| formula | space group | theory | remark | energy of NH3's fragments side by side in r2SCAN [eV] |
|---|---|---|---|---|
| ZrCoGa(112̄1) | No. 189 | r²SCAN | on the ZrCo side of (11−21), next to Co and Zr | -2.37 |